| crystal | system | functional | remark | Sn 3d5/2 core ionization energy (relative to the vacuum level of the surface with no adsorbate, calibrated using one experimental peak) [eV] |
|---|---|---|---|---|
| aminated m-HfO2(001) (3.8 μ-NH2 nm⁻², 3.8 μ-OH nm⁻²) | Sn atom (in C8H25N4Sn; bonded to 4 N, and to N of the surface) of reacted Sn(NMe2)4 (turned into C8H25N4Sn (with H from the slab, on Hf and N)), coverage 0.95 per nm² | r2SCAN ΔSCF on r2SCAN+rVV10 geometries | its lab check passed, but had no case like this; the surface is metastable, as it has a lower form; its calibration, in a metal, may not carry over; other products may be lower | 490.65 |